Ir₃V in Pm-3m, external pressure of 2 GPa by DFT (r2SCAN) → near-Fermi-level density of states (DOS, window half-width ≈ 0.2 eV) 0.477 states/eV per atom, ⟨v_F⟩ 5.247 10⁵ m/s, G_VRH 242.2 GPa, E_Hill 592.9 GPa, C11 603.2 GPa, C12 235.3 GPa
MoWY₂Ge₂C in Cm, +3% uniaxial strain parallel to [001] by DFT (LDA) (remark: doubtful: the average over energy may be far from the value at the Fermi level itself, and can even change the other way) → near-Fermi-level density of states (DOS, window half-width ≈ 0.2 eV) 0.286 states/eV per atom
Ga₂La in P6/mmm, +2% uniaxial deformation along [1-100], cell otherwise fixed by DFT (r2SCAN) → near-Fermi-level density of states (DOS, window half-width ≈ 0.2 eV) 0.460 states/eV per atom, ⟨v_F⟩ 5.140 10⁵ m/s, strain energy per atom 4.792 meV per atom, applied uniaxial stress (σ > 0 for tension) 3.175 GPa
Co2Ni2Cu in R3m by vdW-DF2 → near-Fermi-level density of states (DOS, window half-width ≈ 0.2 eV) 1.079 states/eV per atom, spin polarisation in the vicinity of the Fermi level -68.22 %, max. atomic spin moment m_s 1.565 μB
CuRuMoNb in F-43m by DFT (r2SCAN) → near-Fermi-level density of states (DOS, window half-width ≈ 0.2 eV) 1.242 states/eV per atom, ⟨v_F⟩ 2.807 10⁵ m/s
TiPrGe in P4/nmm, (100) plane strained biaxially by +1.6% by DFT (r2SCAN) (remark: doubtful) → near-Fermi-level density of states (DOS, window half-width ≈ 0.2 eV) 1.129 states/eV per atom, spin polarisation in the vicinity of the Fermi level 22.97 %
hexagonal Ni₃N, -3% uniaxial strain parallel to [11-20] by vdW-DF-cx → near-Fermi-level density of states (DOS, window half-width ≈ 0.2 eV) 0.605 states/eV per atom
ZnSn₂Cd₂Se₅ in R3m by LAK → near-Fermi-level density of states (DOS, window half-width ≈ 0.2 eV) 0.060 states/eV per atom
Zn₅Au₄ in I4/mmm, in the Cu₄Zn₅ lattice by DFT-PBEsol → near-Fermi-level density of states (DOS, window half-width ≈ 0.2 eV) 0.201 states/eV per atom
WLaO₄ in Cmmm by DFT-PBEsol → near-Fermi-level density of states (DOS, window half-width ≈ 0.2 eV) 0.385 states/eV per atom, G_VRH 49.74 GPa, E_Hill 136.2 GPa, polycrystalline Poisson's ratio ν (Hill average) 0.369, longitudinal wave velocity of the polycrystalline aggregate 5.646 km/s, polycrystalline transverse sound velocity 2.572 km/s
AlCuHf₄ in P4/mmm by DFT (r2SCAN) → near-Fermi-level density of states (DOS, window half-width ≈ 0.2 eV) 0.636 states/eV per atom
NbBaP₂ in R-3m by WC → near-Fermi-level density of states (DOS, window half-width ≈ 0.2 eV) 0.656 states/eV per atom, ⟨v_F⟩ 3.481 10⁵ m/s
Ba₄AsSe₃ in Pm-3m by DFT (LDA) → near-Fermi-level density of states (DOS, window half-width ≈ 0.2 eV) 0.565 states/eV per atom
Ti₃MgC in Pm-3m by DFT (r2SCAN) → near-Fermi-level density of states (DOS, window half-width ≈ 0.2 eV) 0.557 states/eV per atom
Al₅PtNiCo₂Ru in Amm2 by DFT-PBEsol → near-Fermi-level density of states (DOS, window half-width ≈ 0.2 eV) 0.443 states/eV per atom
Ga₂Mo₂C in P6₃/mmc, -0.8% uniaxial strain parallel to [0001] by WC → near-Fermi-level density of states (DOS, window half-width ≈ 0.2 eV) 0.425 states/eV per atom
TaNbO in P4mm by N12-SX → near-Fermi-level density of states (DOS, window half-width ≈ 0.2 eV) 0.401 states/eV per atom
Pt₅Cr in P4/mmm, (001) plane strained biaxially by -0.5% by DFT (r2SCAN) → near-Fermi-level density of states (DOS, window half-width ≈ 0.2 eV) 1.086 states/eV per atom, spin polarisation in the vicinity of the Fermi level 40.30 %, max. atomic spin moment m_s 2.898 μB
WHf₂S₄Se₂ in Cm by r²SCAN+D3(BJ) → near-Fermi-level density of states (DOS, window half-width ≈ 0.2 eV) 0.417 states/eV per atom
In₂Pt₂Mg₃ in R-3m by DFT (r2SCAN) → near-Fermi-level density of states (DOS, window half-width ≈ 0.2 eV) 0.279 states/eV per atom, G_VRH 28.88 GPa, E_Hill 78.79 GPa, C11 165.8 GPa, C12 125.3 GPa, C13 39.35 GPa
Mn4Fe2GeSi in P-4m2, -3.6% biaxial strain in the (001) plane by WC (remark: doubtful) → near-Fermi-level density of states (DOS, window half-width ≈ 0.2 eV) 0.496 states/eV per atom, spin polarisation in the vicinity of the Fermi level 59.63 %, max. atomic spin moment m_s 2.404 μB
In₂Ni₂Au in I4mm by DFT (r2SCAN) → near-Fermi-level density of states (DOS, window half-width ≈ 0.2 eV) 0.849 states/eV per atom
Al₃CuNi₃ in R3m by WC → near-Fermi-level density of states (DOS, window half-width ≈ 0.2 eV) 0.940 states/eV per atom
MoNb in Cmmm by DFT (LDA) → near-Fermi-level density of states (DOS, window half-width ≈ 0.2 eV) 0.587 states/eV per atom, ⟨v_F⟩ 8.072 10⁵ m/s, total energy with respect to the Imm2 structure 15.23 meV per atom
Fe₂LaGe in P6₃/mmc by AM05 → near-Fermi-level density of states (DOS, window half-width ≈ 0.2 eV) 0.678 states/eV per atom, spin polarisation in the vicinity of the Fermi level 3.04 %, max. atomic spin moment m_s 1.368 μB
Au₄Co₄W in Cm by hybrid DFT (HSE06) → near-Fermi-level density of states (DOS, window half-width ≈ 0.2 eV) 0.414 states/eV per atom, spin polarisation in the vicinity of the Fermi level -5.66 %, max. atomic spin moment m_s 2.314 μB
Al₅Ni₃IrRu in Cm by DFT (r2SCAN) → near-Fermi-level density of states (DOS, window half-width ≈ 0.2 eV) 0.482 states/eV per atom
Mg₆FeGe₂ in P-62m, (11-20) plane strained biaxially by -4.5% by hybrid DFT (HSE06) → near-Fermi-level density of states (DOS, window half-width ≈ 0.2 eV) 0.257 states/eV per atom, spin polarisation in the vicinity of the Fermi level -19.72 %, max. atomic spin moment m_s 3.055 μB
LaYFe2CSi2 in Cm, -1.2% uniaxial strain along [010] by HSE03 → near-Fermi-level density of states (DOS, window half-width ≈ 0.2 eV) 0.295 states/eV per atom, strain energy per atom 1.603 meV per atom, applied uniaxial stress (σ > 0 for tension) -2.608 GPa
MnCo2Ga3 in P4/mmm, on the lattice of MnCo2Al3 by DFT-PBEsol → near-Fermi-level density of states (DOS, window half-width ≈ 0.2 eV) 0.555 states/eV per atom, spin polarisation in the vicinity of the Fermi level -4.80 %, max. atomic spin moment m_s 2.133 μB
MnHg3Se4 in P-43m by DFT-PBEsol → near-Fermi-level density of states (DOS, window half-width ≈ 0.2 eV) 0.063 states/eV per atom, spin polarisation in the vicinity of the Fermi level 62.92 %, G_VRH 13.57 GPa, E_Hill 37.49 GPa, C11 62.95 GPa, C12 47.74 GPa
InTe in Fm-3m, +1.2% uniaxial strain parallel to [111] by DFT-PBEsol → near-Fermi-level density of states (DOS, window half-width ≈ 0.2 eV) 0.455 states/eV per atom, ⟨v_F⟩ 10.23 10⁵ m/s, strain energy per atom 0.456 meV per atom, applied uniaxial stress (σ > 0 for tension) 0.496 GPa